Formula & Space group & Case & Method & Result \\
\hline
Lu$_{3}$Ru$_{4}$Zr & C2/m & - & MACE-MPA-0 (machine-learned potential) & bulk modulus B$_{0}$ 134 GPa \\
Si9C7 & P3m1 & at 2 GPa & rSCAN & theoretical energy band gap 0.00 eV \\